Simulation summary

[r2SCAN, of the electrons alone, at long wavelengths] AgCl5K4 (No. 79): birefringence Δn = 0.002, refractive index n = 1.603
[r2SCAN, of the electrons alone, at long wavelengths] CsAuSe (Cmcm): birefringence Δn = 0.476, refractive index n = 2.121
[r2SCAN, of the electrons alone, at long wavelengths] AcOBr (actinium oxybromide) (No. 129): birefringence Δn = 0.032, refractive index n = 2.029
[r2SCAN, of the electrons alone, at long wavelengths] K4Pt3 (R-3m): birefringence Δn = 1.441, refractive index n = 2.733
[r2SCAN, of the electrons alone, at long wavelengths] Br3MgRb (No. 194): birefringence Δn = 0.013, refractive index n = 1.711
[r2SCAN, of the electrons alone, at long wavelengths] Ge2Li2Mg5Te8 (No. 164): birefringence Δn = 0.342, refractive index n = 3.254
[r2SCAN, of the electrons alone, at long wavelengths] Cl4I2K2Te (No. 12): birefringence Δn = 0.294, refractive index n = 1.978
[r2SCAN, of the electrons alone, at long wavelengths] Cs2Na2ZrTe4 (C222): birefringence Δn = 0.111, refractive index n = 2.023